bare Ru(0001) slab, surface Ru atom (bonded to H and 9 Ru; level with the adsorbate-free surface's top heavy atom; one of 2 alike) beside reacted SiHCl3 (split into Cl2Si (on Ru), H (on Ru) and Cl (on Ru)), coverage 0.99 per nm² / r²SCAN ΔSCF on r²SCAN+rVV10 geometries (remark: its lab check passed, but had no case like this; other products may be lower) / EB(Ru 3d5/2) (EF = 0, calibrated to one experimental line) 279.59 eV / Ru 3d5/2 binding energy shift relative to the substrate peak -0.40 eV / initial-state component of the Ru 3d5/2 binding energy shift with respect to the substrate line -0.31 eV / final-state term of ΔEB(Ru 3d5/2) relative to the substrate peak -0.09 eV
pristine RuAl (110) facet, surface Ru atom (bonded to 6 Al and 4 Ru, and to C of the adsorbate; 0.1 Å above the adsorbate-free surface's top heavy atom; one of 2 alike) beside reacted Co(CO)3(NO) (split into C2CoNO3 (on Al and Ru) and CO (on Ru)), coverage 1.00 per nm² / r²SCAN ΔSCF on r²SCAN+rVV10 geometries (remark: its lab check passed, but had no case like this; its calibration, in a metal, may not carry over; other products may be lower) / EB(Ru 3d5/2) (EF = 0, calibrated to one experimental line) 279.05 eV